| formula | case | functional | remark | initial-state As 3d binding-energy shift from the perfect crystal (mean over 3 atoms 3.1 Å from the defect's centre) [eV] | initial-state As 3d binding-energy shift from the perfect crystal (mean over 5 atoms 4.0 Å from the defect's centre) [eV] | initial-state As 3d binding-energy shift from the perfect crystal (mean over 3 atoms 4.7 Å from the defect's centre) [eV] |
|---|---|---|---|---|---|---|
| ZB GaAs | Cu_{Ga}-N_{As}, charge state -2 | DFT-r2SCAN | such values missed their lab check; one k-point can split like atoms by about 0.3 eV | -0.89 | -0.42 | -0.41 |